Computed values

- AgPm7Cl12 (space group R-3): r²SCAN+rVV10 site-projected moment m(Ag), neglecting 4f moments 0.04 μB